{"formula": "MnRuAs4", "sg": "P2/m", "xc": "PET-OMat-S (machine-learned potential)", "energy of formation [eV/atom]": -0.27}
{"formula": "CdTeSe2", "sg": "C2/m", "xc": "HSE06", "remark": "doubtful: it includes the strain energy of another functional's geometry", "energy of formation [eV/atom]": -0.24}